compound; system; functional; remark; initial-state ⟨ΔE_B⟩ of W 4f referenced to the mean line inside the electrode [eV]; lowest initial-state W 4f chemical shift referenced to the mean peak position inside the electrode [eV]; highest W 4f binding energy shift without final-state screening, with zero at the mean line in the electrode interior [eV]
(010)-oriented monoclinic HfO₂ between (110)-oriented tungsten electrodes with an additional 5.6 oxygen atoms per square nanometre; model's 45 W atoms bonded to 14 W in the electrode in a stack; PBEsol on r2SCAN geometries; "atoms' shifts narrowly missed their lab check; one small model of the interface"; -0.02; -0.13; 0.06
orthorhombic Hf0.5Zr0.5O2 between W(001) electrodes with 6.0 more O per nm²; model's 5 W atoms bonded to eight W and two O in the electrode in a stack; PBEsol on r2SCAN geometries; "atoms' shifts narrowly missed their lab check; one small model of the interface; the stack has a lower, rebuilt form"; 0.54; 0.44; 0.59
amorphous SiO₂ capacitor with W(110) electrodes and 1.8 excess O atoms per nm²; model's 47 W atoms bonded to 14 W in the electrode in a stack; PBEsol on r2SCAN geometries; "atoms' shifts narrowly missed their lab check; one small model of the interface; the stack has a lower, rebuilt form"; -0.01; -0.06; 0.06